| crystal | symmetry | system | method | calculated band gap [eV] |
|---|---|---|---|---|
| Rh2AgGa2 | P4/mbm | (100) surface, 14.2 Å film | optPBE-vdW | 0.0 |
| BeCdHg3S5 | P1 | - | GW (G0W0@PBEsol) | 1.1 |
| (0001) V4Mo surface | R-3m, rhombohedral | d_slab = 13.0 Å | hybrid DFT (HSE06) | 0.0 |
| (100) Co2Ni8Zn surface | C2/m, monoclinic | d_slab = 6.1 Å | hybrid DFT (HSE06) | 0.0 |
| TiTaO4 | P2/c, monoclinic | - | PBEsol+SOC | 0.0 |
| (010) Ga2SSeTe surface | Cc, monoclinic | d_slab = 13.7 Å | sX-LDA | 1.4 |
| (110) GeSiC surface | I41md, tetragonal | d_slab = 5.9 Å | hybrid DFT (HSE06) | 0.0 |
| AgBrCl | P21/m | sheet, 2 layers | HSE12s+SOC | 0.0 |